First-principles data

crystal & symmetry & system & theory & remark & result \\
\hline
In$_{2}$GaAlN$_{4}$ & Pm & +5.4% shear strain between [001] and [010] & PET-OMAD-S+D3(BJ) (machine-learned potential) & - & strain-induced change in total energy 7.543 meV per atom; shear stress 3.548 GPa \\
WN & P63mc & +1.5% shear strain between [0001] and [1-100] & PET-OMAD-S (machine-learned potential) & - & strain-induced change in total energy 0.580 meV per atom; shear stress 1.251 GPa \\
TaAl & P4/mmm & +1% uniaxial strain along [001] & PET-OMat-S (machine-learned potential) & - & strain-induced change in total energy 1.026 meV per atom; uniaxial tensile stress (negative in compression) 1.980 GPa \\
Nb2AsP3 & Cm & -2.25% uniaxial strain along [001] & MACE-MPA-0 (machine-learned potential) & - & strain-induced change in total energy 5.046 meV per atom; uniaxial tensile stress (negative in compression) -4.204 GPa \\
ZrCoBi & F-43m & -1.5% uniaxial strain along [001] & PBEsol & - & strain-induced change in total energy 3.282 meV per atom; uniaxial tensile stress (negative in compression) -3.654 GPa \\
SiSn & R$\bar{3}$m & +1% biaxial strain in the (11-20) plane & PBE & - & strain-induced change in total energy 2.074 meV per atom; average of the two in-plane principal stresses (tension taken as positive) 1.170 GPa \\
Ti$_{2}$Co$_{2}$GeSi & P$\bar{6}$ & +3% uniaxial strain along [0001] & PET-OMat-S (machine-learned potential) & - & strain-induced change in total energy 5.942 meV per atom; uniaxial tensile stress (negative in compression) 4.847 GPa \\
corundum-type Mg$_{4}$Ta$_{2}$O$_{9}$ & - & -1.2% biaxial strain in the (11-20) plane & MACE-MPA-0 (machine-learned potential) & - & strain-induced change in total energy 2.934 meV per atom; average of the two in-plane principal stresses (tension taken as positive) -3.556 GPa \\
Al$_{4}$SbP$_{3}$ & P$\bar{4}$3m & +1% uniaxial strain along [001] & GFN1-xTB (tight binding) & - & strain-induced change in total energy 0.403 meV per atom; uniaxial tensile stress (negative in compression) 0.599 GPa \\
TiNbGe$_{2}$ & Amm2 & +1.5% biaxial strain in the (100) plane & LDA & doubtful: it includes the strain energy of another functional's geometry & strain-induced change in total energy 8.954 meV per atom \\
VNbO$_{4}$ & Cmmm & +3% biaxial strain in the (001) plane, other dimensions held & MACE-MPA-0 (machine-learned potential) & - & strain-induced change in total energy 21.31 meV per atom; average of the two in-plane principal stresses (tension taken as positive) 9.165 GPa \\
monoclinic BaBiO$_{3}$ & C2/m & +1% uniaxial strain along [010], other dimensions held & PET-OMAD-S (machine-learned potential) & - & strain-induced change in total energy 0.857 meV per atom; uniaxial tensile stress (negative in compression) 1.687 GPa \\
Na5LiS6 & Amm2 & -2.25% biaxial strain in the (001) plane & PET-OMat-S (machine-learned potential) & - & strain-induced change in total energy 3.699 meV per atom; average of the two in-plane principal stresses (tension taken as positive) -1.262 GPa \\
Ga$_{2}$Al$_{2}$N$_{3}$As & Cm & +0.75% uniaxial strain along [001] & PET-OMAD-S (machine-learned potential) & - & strain-induced change in total energy 0.443 meV per atom; uniaxial tensile stress (negative in compression) 1.391 GPa \\
Ga$_{4}$N$_{3}$Cl$_{3}$ & - & 2D form, -1% uniaxial strain along a shortest lattice vector & PET-OMat-S+D3(BJ) (machine-learned potential) & - & strain-induced change in total energy 1.031 meV per atom; uniaxial stress (tension positive) -1.273 N/m \\
BC$_{2}$P & P222$_{1}$ & -1.2% uniaxial strain along [100] & PBE & - & strain-induced change in total energy 1.924 meV per atom; uniaxial tensile stress (negative in compression) -6.016 GPa \\
Zn$_{7}$SSe$_{6}$ & Imm2 & +2.4% uniaxial strain along [100], other dimensions held & Stillinger-Weber (force field) & - & strain-induced change in total energy 4.235 meV per atom; uniaxial tensile stress (negative in compression) 2.573 GPa \\
AgCdVO$_{4}$ & Pnma & -3.6% uniaxial strain along [001] & SevenNet-0 (machine-learned potential) & - & strain-induced change in total energy 3.721 meV per atom; uniaxial tensile stress (negative in compression) -2.272 GPa \\
PtNi$_{4}$ & R$\bar{3}$m & +2% biaxial strain in the (0001) plane & PET-OMat-S (machine-learned potential) & - & strain-induced change in total energy 12.11 meV per atom; average of the two in-plane principal stresses (tension taken as positive) 7.699 GPa \\
PtCu$_{2}$ & C2/m & +3% biaxial strain in the (001) plane, other dimensions held & MEAM (force field) & - & strain-induced change in total energy 25.04 meV per atom; average of the two in-plane principal stresses (tension taken as positive) 9.448 GPa \\
Ga$_{3}$Al$_{2}$As$_{4}$Sb & R3m & +0.8% biaxial strain in the (0001) plane & SevenNet-l3i5 (machine-learned potential) & - & strain-induced change in total energy 1.158 meV per atom; average of the two in-plane principal stresses (tension taken as positive) 0.918 GPa \\
GeSi$_{5}$ & C2/m & -3% uniaxial strain along [010] & Tersoff (force field) & - & strain-induced change in total energy 8.131 meV per atom; uniaxial tensile stress (negative in compression) -4.132 GPa \\
CdZn2HgSe2Te2 & Cmm2 & +4.5% shear strain between [010] and [100] & PBE & - & strain-induced change in total energy 2.062 meV per atom; shear stress 0.498 GPa \\
Mn$_{2}$Te$_{3}$ & R$\bar{3}$c & +1.6% biaxial strain in the (0001) plane, other dimensions held & MACE-MPA-0 (machine-learned potential) & - & strain-induced change in total energy 2.666 meV per atom; average of the two in-plane principal stresses (tension taken as positive) 1.037 GPa \\